Formula & Space group & Case & Functional & Calculated electronic band gap [eV] \\
\hline
HgCd$_2$BeO$_4$ (mercury cadmium beryllium oxide) & Pmn2$_1$, no. 31 & - & HSE06 & 1.3 \\
BeNb$_4$S$_4$ (beryllium niobium sulfide) & I4/mcm, no. 140 & spin-restricted & r2SCAN & 0.0 \\
Th$_2$TiC$_2$Se$_2$ & I4/mmm, no. 139 & - & r2SCAN & 0.0 \\
MgCdSiS4 & I-4 & - & GW (G0W0 from r2SCAN) & 4.3 \\
InAsSe$_3$ & Cmc2$_1$, no. 36 & - & HSE06+D3 & 1.1 \\
PbSnTe$_2$ (lead tin telluride) & Pmc2$_1$, no. 26 & - & G0W0 with spin-orbit coupling & 0.5 \\
Cs2MgI2Cl2 & I4/mmm & - & r2SCAN+rVV10 & 4.1 \\
SiOS3 & P31 & - & HSE06 & 2.8 \\
AgGaP$_2$S$_6$ & Pbca, no. 61 & - & HSE06 & 3.3 \\
WCd$_7$As$_{16}$ (tungsten cadmium arsenide) & I222, no. 23 & - & HSE06 & 0.5 \\
Cs8(SH)4(SeH)3F & Pm & - & HSE06 & 3.7 \\
Cs2Ge2Se5 & I-42m & - & HSE06 & 2.6 \\